cubic ZrBaO3 in Pm-3m, +3% isotropic strain within the (001) plane | PBE | electron band mass 0.52 m0
In2GeSiO7 in Cm, -2.25% biaxial strain in (001), no Poisson relaxation | PBEsol | electron band mass 0.31 m0
TiZrBa2O6 in P4/mmm, at 2 GPa | rev-vdW-DF2 (remark: doubtful) | electron band mass 0.68 m0
Sr3Si2P4 in C2/c | PBEsol | electron band mass 0.39 m0
cubic perovskite SnSrO3, at 10 GPa | r²SCAN | electron band mass 0.25 m0
HfZnSb2 in R3m | PBE (remark: doubtful: the gap is so narrow that the bands may be inverted) | electron band mass 1.14 m0
ordered Hf0.2Zr0.8O2 in R-3m | PBE | electron band mass 0.90 m0
Ga2In2P3As in Pmm2, uniaxially strained by +2% along [100] | GLLB-SC | electron band mass 0.09 m0
In2Ag2GeS6 in Cc | LDA | electron band mass 0.16 m0
SnPbCa2O6 in I4/m, at 6 GPa | AM05 | electron band mass 0.22 m0
SnHfSe4 in P-3m1, +1.6% biaxial strain in (0001), no Poisson relaxation | PBE+D3(BJ) | electron band mass 0.39 m0
SnZrBa4O8 in C2/m | PBEsol | electron band mass 0.50 m0